When P on Al's site in wurtzite AlN (P63mc) (charge 0, C3v symmetry) is calculated with HSE06 at r²SCAN's lattice, the ⟨d(P–N)⟩ over 3 N neighbors of the defect P is 1.768 Å.